formula; symmetry; system; theory; remark; result
BaTlSb; P6_3mc; (10-10) slab, t_film = 4.2 Å; DFT (PBEsol); -; conduction band minimum below the vacuum level 3.11 eV
BaCuGe3; I4mm; (100) slab, t_film = 4.5 Å; PBEsol+SOC; doubtful: it includes the strain energy of another functional's geometry; surface formation energy 0.76 J/m2
Hf6Fe5Ni; Immm; -; r2SCAN meta-GGA; -; lowest Γ-point phonon frequency excluding acoustic modes (imaginary reported as negative) 83.68 cm-1
ordered ZrCuGe0.5Si0.5Sb; P-4m2; neutral vacancy on the Si sublattice (V_{Si}), cell size N_atoms = 32; r2SCAN meta-GGA; -; mean density of states in a window of roughly ±0.4 eV centred on EF 0.242 states/eV per atom
Ti2WCu; P4/mmm; -; DFT (PBEsol); -; θD^el 339.1 K
Zr5C3N2; R-3m; neutral vacancy on the N sublattice (V_{N}), 40-atom supercell, referenced to the pure elements; r2SCAN meta-GGA; -; formation energy E_f 3.48 eV
HfNb11; Cmmm; (010) slab, t_film = 13.9 Å; AM05; -; mean density of states in a window of roughly ±0.2 eV centred on EF 1.405 states/eV per atom
ordered Ta0.5Nb0.5P; Pc; S substitutional on P (S_{P}) (next to 4 Nb and 2 Ta), with 6.25% sulfur; HSE06 hybrid DFT; doubtful: the cell isn't fully relaxed; calculated gap between the highest occupied and lowest unoccupied levels 0.000 eV
BaAgSi; Immm; (100) surface, 8.9 Å film; r2SCAN+SOC; -; electron work function 3.08 eV
InNiSb; F-43m; neutral vacancy on the In sublattice (V_{In}), 24-atom supercell, referenced to the pure elements; r2SCAN meta-GGA; -; formation energy E_f 0.65 eV
Ru6CoAg; P4/mmm; Cd substituting for Ag, 1 in 4; mBEEF; -; mean density of states in a window of roughly ±0.4 eV centred on EF 1.197 states/eV per atom
chalcopyrite cadmium germanium arsenide; I-42d; Bi substitutional on Cd (Bi_{Cd}), 1/8 substitution; WC; -; calculated gap between the highest occupied and lowest unoccupied levels 0.000 eV